First-principles data

At the PET-MAD-S 1.6+D3(BJ) (machine-learned potential) level, CdIn2GeN4 (I-42m) shows a bulk modulus of 150 GPa.